First-principles data

At the ωB97M-V//r2SCAN+rVV10 level, the reaction [C11H19O2]* + Mo(CO)6 → [C11H19O2]Mo(CO)5* + CO at a full inhibitor layer of 2,2,6,6-tetramethyl-3,5-heptanedione (enol) (bound by Hthd + NH2* → C11H19O2* + NH3; 1.7 per nm²), less one molecule per cell, on a-Si3N4 surface bearing 4.3 NH2 groups and 4.3 NH groups per nm² (1.16 nm² cell) (remark: not checked against measurements; its edge-sharing tetrahedra may be unusually reactive; one patch of a glass that a learned potential made; the reference layer relaxed to a lower form; the slab has a lower form) shows a saddle-point energy relative to the isolated reactants of 0.98 eV, an activation barrier from the adsorbed state of 1.72 eV, a ΔEr for forming the adsorbed products from the non-interacting reactants of 0.27 eV and a ΔE, separated reactants → separated products of 0.59 eV. According to optB88-vdW//r2SCAN+rVV10, the reaction HfCp(NMe2)3 → C11H22HfN3* + H* (by C-H scission; HfCp(NMe2)3 = (cyclopentadienyl)tris(dimethylamido)hafnium) at a full inhibitor layer of trichloro(propyl)silane (bound by Si(nPr)Cl3 → SiC3H7Cl* + 2 Cl*; 1.3 per nm²) on bare Ru(0001) (1.57 nm² cell) (remark: not checked against measurements; the inhibitors move aside, over an unknown barrier) has a saddle-point energy relative to the isolated reactants of -1.24 eV, an activation barrier from the adsorbed state of 1.16 eV, an inhibitor-induced shift in transition-state energy (inhibited minus uninhibited surface, each at its best site) of 0.93 eV and a ΔEr for forming the adsorbed products from the non-interacting reactants of -1.77 eV. At the HSE06-D3(BJ)//r2SCAN+rVV10 level, the reaction Si2H6(g) → Si2H5* + H* (dissociative adsorption) at two neighbouring rebonded atoms at a step's foot (bare Si and bare Si) on clean Si(001)-2x1, rebonded SB-stepped (4.73 nm² cell) (remark: r2SCAN+rVV10 missed its lab check on barriers; the steps were kept buckled, though a level form with spins is lower in some methods) shows an energy of the transition state above the separated reactants of -0.71 eV. At the rev-vdW-DF2//r2SCAN+rVV10 level, the reaction [C2H3O2]* + HfCp(OMe)3 → OMe* + [C2H3O2]Hf(C5H5)(OMe)2* (HfCp(OMe)3 = (cyclopentadienyl)trimethoxohafnium) at a full inhibitor layer of acetic acid (bound by AcOH → C2H3O2* + ½ H2; 7.4 per nm²), less one molecule per cell, on bare tungsten(110) (1.48 nm² cell) (remark: not checked against measurements; from a constrained structure, not a true saddle) shows a saddle-point energy relative to the isolated reactants of 4.80 eV and an activation barrier from the adsorbed state of 4.99 eV.